AlBiLa2O6 (P4/mmm) | RPBE (remark: doubtful: it includes the strain energy of another functional's geometry) | formation energy -2.13 eV/atom
ordered Ga0.6In0.4N (R-3m) | GGA-PBEsol | density 7.916 g/cm³ | mean distance to the nearest neighbour 2.184 Å | lattice constant a 3.108 Å | lattice constant c 38.27 Å | mean distance from the Ga site to its 6 nearest neighbours 2.154 Å
MgGaInO4 (R3m) | MACE-MPA-0 (machine-learned potential) | formation energy -2.15 eV/atom
TlV2Sr3O8 (Aem2) | PBE+U | formation energy -2.65 eV/atom
SnCdCs2Br5Cl (Amm2), in the unit cell of Cs2PbSnBr5Cl | PBE+D3 | calculated band gap 0.87 eV
manganese(II) selenate (MnSeO4) (Cmcm), ferromagnetic (001) planes stacked antiferromagnetically | HSE (remark: doubtful: the step to a band edge, which was taken from another method's bands, may not hold here) | calculated band gap 3.42 eV
ordered Hf1.5Ti0.5NbN3 (C2/m), uniaxially strained by +3% along [001], zero transverse strain | GGA-PBEsol | density of states within about 0.4 eV of the Fermi level 0.369 states/eV per atom
rock-salt muriate of potash | HSE | calculated band gap 6.66 eV; vs observed: band gap = 8.7 eV (single crystal, direct)
IrLaSi3 (I4mm) | GGA-PBE | resistivity times mean free path, ρλ (along c) 18.81 10⁻¹⁶ Ω m²
ordered GaTe0.75S0.25 (P3m1) | PBE+D3 (remark: without LO-TO splitting) | highest zone-center phonon frequency 291 cm-1
WZ indium monophosphide, under biaxial strain of +1% in the (0001) plane | PBE+D3(BJ) | lowest optical phonon at the zone centre (negative if imaginary) 49.41 cm⁻¹
AuLi3O (Pm-3m) | GGA-PBEsol | volume 11.9 Å³/atom